| compound | symmetry | case | theory | remark | result |
|---|---|---|---|---|---|
| Ba3Sr2As4 | Cmc21 | - | r²SCAN | - | theoretical density 4.92 g/cm3; energy relative to competing phases 21 meV per atom; atomisation energy per atom 3.69 eV per atom |
| WVKBr6 | P3 | - | r²SCAN+U | - | net magnetic moment μ 0.00 μ_B/atom |
| CoWHf2B4 | Immm | - | PBE | - | theoretical density 11.33 g/cm3; atomisation energy per atom 6.84 eV per atom; electronic DOS g(E_F) 0.41 per eV per atom |
| Ti2EuNaO6 | R3 | - | r²SCAN | - | theoretical density 5.02 g/cm3; atomisation energy per atom 6.08 eV per atom |
| ZrBrCl | P-3m1 | - | r²SCAN+rVV10 | - | calculated band gap 0.60 eV |
| Ni6Co2MgCa3 | Pm | - | PBE | - | formation energy per atom -0.11 eV per atom |
| bct5 silicon | - | - | PBE | - | net magnetic moment μ 0.00 μ_B/atom |
| 3R-zirconium dichloride | - | - | r²SCAN+D4 | - | net magnetic moment μ 0.00 μ_B/atom |
| Au2TeS2 | P2/c | - | r²SCAN+rVV10 | - | cell volume per atom 24.5 A^3/atom |
| cubic FeCsO2 | - | start: r²SCAN | G0W0@r²SCAN | - | G₀W₀(r²SCAN) bandgap 4.35 eV; smallest direct QP gap between same-spin bands from single-shot GW on r2SCAN 4.40 eV; exchange splitting of the conduction band minimum from G0W0 on top of r2SCAN 0.00 eV; VBM spin splitting from G0W0 with an r2SCAN starting point 0.00 eV |
| BeFeGaO4 | P21/m | - | r²SCAN+U | - | calculated band gap 3.07 eV |
| MgLaLiSb2 | P3m1 | - | HSE06 | - | calculated band gap 0.97 eV |
| U3CS | Cmcm | - | r²SCAN | the crystal is unstable | energy released upon reaction with solid Fe 0.04 eV per atom |
| Li2ZnSiS4 | Pc | - | r²SCAN, static, by perturbation theory | - | static powder SHG coefficient 3.68 pm/V; static SHG d_max (parallel polarizations) 6.30 pm/V |
| PdNi | P4/nmm | - | r²SCAN | - | cell volume per atom 12.9 A^3/atom |
| KB5C | P4/mmm | - | r²SCAN | - | theoretical density 2.49 g/cm3; energy relative to competing phases -38 meV per atom; atomisation energy per atom 5.75 eV per atom; electronic DOS g(E_F) 0.028 per eV per atom |